Simulation summary

## ZrTa7Si8 [Pmmm]
PBEsol results
density of states within about 0.4 eV of the Fermi energy: 0.430 states/eV per atom

## orthorhombic Li3InO2 [#67]
PBEsol results
density of states within about 0.4 eV of the Fermi energy: 0.157 states/eV per atom

## orthorhombic Nb5Ti5Ge6 [#38], +3.6% uniaxial strain along [100], other dimensions held
PBE results
density of states within about 0.4 eV of the Fermi energy: 0.750 states/eV per atom

## monoclinic PtTaSe4 [#15]
rev-vdW-DF2 results
density of states within about 0.4 eV of the Fermi energy: 0.501 states/eV per atom

## monoclinic Mo6C5 [#12]
LAK results
density of states within about 0.4 eV of the Fermi energy: 0.583 states/eV per atom

## triclinic WTa3C4 [#2], C2/m order with 42% unlike pairs
PBE results
density of states within about 0.4 eV of the Fermi energy: 0.326 states/eV per atom

## cubic Si3P4 [#227]
PBEsol results
remark: doubtful
density of states within about 0.4 eV of the Fermi energy: 0.342 states/eV per atom

## tetragonal Al8Cu4Y [#139]
PBEsol results
density of states within about 0.4 eV of the Fermi energy: 0.266 states/eV per atom